Calculated properties

formula & space group & method & remark & result \\
\hline
orthorhombic Nb$_{2}$B$_{3}$ (010)/rhombohedral RbTmO$_{2}$ (10-14) interface & - & r2SCAN+rVV10 with HSE06 band edges & this method failed a lab check: a barrier's change between two metals on one substrate; 4f levels left out & n-SBH 0.853 eV; p-SBH 4.26 eV \\
hexagonal MoSe$_{2}$ (0001)/rhombohedral Bi$_{2}$Te$_{2}$S (0001) interface & - & r2SCAN+rVV10 & - & ideal work of separation (W$_{sep}$) 0.276 J/m^2; minimum interfacial distance 3.66 angstrom; interfacial dipole 0.0426 eV \\
Li1 Na3 S8 Si2 Zn2 & P-4 & DD-r2SCANH with spin-orbit coupling & - & calculated electronic band gap 5.45 eV \\
TiN in contact with InAs (100) & - & r2SCAN with HSE06 band edges & this method failed a lab check: a barrier's change between two contacts on one III–V crystal; this method failed a lab check: a barrier's change between two nitrides or other such compounds on Si or Ge & n-SBH -0.480 eV; p-SBH 0.730 eV \\